First-principles data

Task: estimate the r2SCANh result for Li2W2O7 (C2).
Answer: net magnetization 0.00 Bohr magnetons per atom

Task: estimate the HSEsol result for Be3V2O8 (C2).
Answer: net magnetization 0.00 Bohr magnetons per atom

Task: estimate the r2SCAN+rVV10 result for MgPdPtSb (F-43m).
Answer: net magnetization 0.00 Bohr magnetons per atom

Q: What does HSE06+D3 give for (SF3)(BF4) (I23)?
A: The net magnetization is 0.00 Bohr magnetons per atom.

Task: estimate the r²SCAN result for MnGeO4 (Pmmm).
Answer: net magnetization 0.00 Bohr magnetons per atom

Q: What does r²SCAN give for Mg2NiGa (F-43m)?
A: The net magnetization is 0.00 Bohr magnetons per atom.

Task: estimate the rev-vdW-DF2 result for Ca11Bi2O11 (C2/m).
Answer: net magnetization 0.00 Bohr magnetons per atom

Task: estimate the r2SCANh result for LuNb3O6 (P6_3/mcm).
Answer: net magnetization 0.00 Bohr magnetons per atom

Q: What does r²SCAN give for CuAuB2Se4 (I-4)?
A: The net magnetization is 0.00 Bohr magnetons per atom.

Q: What does r²SCAN give for Sr3RuO5 (P4/mbm) (remark: the magnetic order is undecided)?
A: The net magnetization is 0.22 Bohr magnetons per atom.

Q: What does r²SCAN give for RhSn (P6/mmm)?
A: The net magnetization is 0.00 Bohr magnetons per atom.

Task: estimate the r2SCAN+rVV10 result for Ag2SiS3 (Imm2).
Answer: net magnetization 0.00 Bohr magnetons per atom

Task: estimate the LDA result for Er7In9O24 (R-3) (remark: 4f moments left out).
Answer: net magnetization 0.00 Bohr magnetons per atom

Q: What does r2SCAN+rVV10 give for GeS (R-3m)?
A: The net magnetization is 0.00 Bohr magnetons per atom.

Task: estimate the r2SCAN+rVV10 result for MgGa2As2Se4 (R-3m).
Answer: net magnetization 0.00 Bohr magnetons per atom

Q: What does r²SCAN give for Mg13GeO12 (P4/nmm)?
A: The net magnetization is 0.00 Bohr magnetons per atom.